Hf on Al's site in θ-Al2O3 (C2/m) (charge 0, spin 1/2, on the Al site with 6 O at a mean 1.93 Å, about Cs symmetry, nucleus: Al with 6 O at 1.84 to 2.00 Å, 4.39 Å from the atom with the most spin) was studied in HSE06 (remark: the isotropic part lacks core polarization), where its isotropic hyperfine parameter a for ²⁷Al equals 32.5 MHz and its b(²⁷Al) = (A∥ − A_iso)/2 equals 1.44 MHz.